{"compound": "Ga₄Sc₂La(010) surface", "space_group": "Immm, No. 71", "system": "8.3 Å thick film", "method": "SG4", "work function φ [eV]": 3.5}
{"compound": "ZnGa2GeO6", "space_group": "P-3m1", "system": "neutral Ge-on-Ga antisite, 40-atom cell, from the pure elements", "method": "DFT-LDA", "remark": "doubtful: it includes the strain energy of another functional's geometry", "ΔEf [eV]": 1.6}
{"compound": "Sn₃Au₂(101̄1) surface", "space_group": "R3̄c, No. 167", "system": "11.7 Å thick film", "method": "DFT-LDA", "density of states N(E) averaged over approximately EF ± 0.2 eV [states/eV per atom]": 0.468}
{"compound": "HfTiN", "space_group": "P3m1", "system": "(11-20) surface, 15.5 Å film", "method": "SOGGA", "density of states N(E) averaged over approximately EF ± 0.2 eV [states/eV per atom]": 0.839}
{"compound": "Pt₉NbZr₂", "space_group": "P4/mmm, No. 123", "system": "neutral vacant platinum site (site 3 of 4), 24-atom host supercell", "method": "r²SCAN", "average nearest-neighbor outward relaxation at the defect site [Å]": -0.007, "largest displacement of a host atom [Å]": 0.040}
{"compound": "Pt2Te", "space_group": "P63/mmc", "system": "(0001) surface, 4.3 Å film", "method": "r2SCAN+SOC", "surface energy γ [J m⁻²]": 2.1}
{"compound": "RhYMg", "space_group": "P31m, No. 157", "system": "hafnium substituting for yttrium, 1 out of 9", "method": "r2SCAN+D3(BJ)-ATM+SOC", "density of states N(E) averaged over approximately EF ± 0.4 eV [states/eV per atom]": 0.554}
{"compound": "Ga₂Rh₂Ge(101̄0) surface", "space_group": "P3̄m1, No. 164", "system": "3.6 Å thick film", "method": "HSE", "theoretical E_gap [eV]": 0.0}
{"compound": "Na₅HCl₄(100) surface", "space_group": "I4/mmm, No. 139", "system": "7.8 Å thick film", "method": "GGA-PBEsol", "surface energy γ [J m⁻²]": 0.3}
{"compound": "Al₄ScAs₃Se₃", "space_group": "Pmm2, No. 25", "method": "r²SCAN", "θD from elastic constants [K]": 264.0}
{"compound": "PdPt₂Co", "space_group": "P4/mmm, No. 123", "method": "MS0", "density of states N(E) averaged over approximately EF ± 0.4 eV [states/eV per atom]": 0.919, "DOS spin polarization near EF [%]": 12.34, "maximum local spin moment [μB]": 2.181}
{"compound": "Ir₄Co₄RhTi₃", "space_group": "P2/m, No. 10", "method": "PBEsol+SOC", "net magnetic moment μ [μB per atom]": 0.1}